a single Ti adatom at a close-packed step of Al(100) was studied in RPBE (remark: the same calculation in r2SCAN+rVV10 missed its lab check on metal adatoms; the adatom is metastable, as it's lower once it enters or rearranges the surface), where its atomic adsorption energy at the ascending step edge, relative to the free atom (negative if bound) equals -3.867 eV.